| Crystal | Space group | Case | Theory | Remark | ZPE-uncorrected E_bind(O_i–vacancy) with attraction taken as positive [eV] | Energy released when the vacancy captures an interstitial O atom (positive if exothermic, with r²SCAN zero-point correction) [eV] |
|---|---|---|---|---|---|---|
| Ru-Ti compound RuTi | Pm-3m | one O atom captured by the Ti monovacancy, O adjacent to 1 Ru and 4 Ti, one Ru_Ti antisite formed by Ru vacating its own site | RPBE on rescaled r2SCAN geometries | not checked against measurements | 1.18 | 1.17 |
| dimolybdenum carbide (Mo2C) | Pbcn | one O atom captured by the C monovacancy, O coordinated by 6 Mo | PBEsol on rescaled r2SCAN geometries | not checked against measurements; the lowest interstitial has a host atom off its site, which may take a high barrier to reach; in the undisturbed crystal it would dissolve less, bind to vacancies more strongly and perhaps move faster | 1.45 | 1.49 |